Simulation summary

We ran GGA-PBEsol on a (0001)-oriented surface of TaGeSi (P3₂12) (8.9 Å film) and found that its electron work function is 4.34 eV.
When a (1 0 0)-oriented surface of CaZn₂Ge₂ (P4/nmm) (6.3 Å film) is calculated with DFT-LDA, the electron work function is 4.40 eV.
When a (1 0 0)-oriented surface of D023 hafnium trialuminide (9.8 Å film) is calculated with r2SCAN meta-GGA, the electron work function is 4.35 eV.
When a (1 1 0)-oriented surface of FePtNi₂ (Pmmm) (8.5 Å film) is calculated with GGA-PBE, the electron work function is 5.09 eV.
When a (1 0 0)-oriented surface of InSn (C2/m) (10.8 Å film) is calculated with GGA-PBEsol, the electron work function is 3.95 eV.
When a (1 0 1)-oriented surface of platinum(II) oxide (PtO) (P4₂/mmc) (10.7 Å film) is calculated with r2SCAN meta-GGA, the electron work function is 5.51 eV.
We ran r2SCAN meta-GGA on a (1 0 0)-oriented surface of CaNi₂P₂ (I4/mmm) (3.9 Å film) and found that its electron work function is 3.68 eV.
When a (1 0 0)-oriented surface of La₂Ni₂In (P4/mbm) (11.3 Å film) is calculated with r2SCAN meta-GGA, the electron work function is 2.58 eV.